With r2SCAN+rVV10 shifted to the HSE06 gap, we obtain for tetragonal AgCuI4Tl2 (I-42m) a refractive index at 589 nm (across c) of 2.73 and a refractive index at 589 nm (along c) of 2.80.
Calculations on tetragonal GeIn2Se (I-42d) with r2SCAN+rVV10 shifted to the HSE06 gap yield a refractive index at 589 nm (across c) of 4.36 and a refractive index at 589 nm (along c) of 4.54.
With r2SCAN shifted to the HSE06 gap, we obtain for orthorhombic BaSi2Sr3 (Pmc21) a refractive index at 589 nm (along a) of 4.12, a refractive index at 589 nm (along b) of 4.31 and a refractive index at 589 nm (along c) of 3.86.
With r2SCAN shifted to the HSE06 gap, we obtain for ternary skutterudite Co2Ge3Se3 a refractive index at 589 nm (across c) of 5.06 and a refractive index at 589 nm (along c) of 5.08.
Calculations on monoclinic F2FeO4PSr (P21/c) with r2SCAN+U shifted to the HSE06 gap yield a refractive index at 589 nm (at 56° from c) of 1.70, a refractive index at 589 nm (along b) of 1.74 and a refractive index at 589 nm (at 28° from a) of 1.82.
With r2SCAN shifted to the HSE06 gap, we obtain for rhombohedral AgClIn2S3 (R-3m) a refractive index at 589 nm (across c) of 2.72 and a refractive index at 589 nm (along c) of 2.46.
With r2SCAN shifted to the HSE06 gap, we obtain for monoclinic Cs2O6OsRb3 (C2/m) a refractive index at 589 nm (at 33° from c) of 1.70, a refractive index at 589 nm (at 42° from b) of 1.90 and a refractive index at 589 nm (at 50° from a) of 2.00.
Calculations on BaMoF6 (R-3) with r2SCAN+U shifted to the HSE06 gap yield a refractive index at 589 nm (across c) of 1.55 and a refractive index at 589 nm (along c) of 1.58.
With r2SCAN+rVV10 shifted to the HSE06 gap, we obtain for monoclinic FKSe2Zr (P21/m) a refractive index at 589 nm (nearly perpendicular to the bc plane) of 2.19, a refractive index at 589 nm (at 3° from c) of 2.65 and a refractive index at 589 nm (along b) of 3.65.
Calculations on RbCrI3 (C2/c) with r2SCAN+U+rVV10 shifted to the HSE06 gap yield a refractive index at 589 nm (at 40° from c) of 2.00, a refractive index at 589 nm (along b) of 2.06 and a refractive index at 589 nm (at 34° from a) of 2.12.
With r2SCAN shifted to the HSE06 gap, we obtain for orthorhombic HILi2O (Pnma) a refractive index at 589 nm (along a) of 1.69, a refractive index at 589 nm (along b) of 1.69 and a refractive index at 589 nm (along c) of 1.74.
Calculations on LiMgN (Pnma) with r2SCAN shifted to the HSE06 gap yield a refractive index at 589 nm (along a) of 2.19, a refractive index at 589 nm (along b) of 2.13 and a refractive index at 589 nm (along c) of 2.15.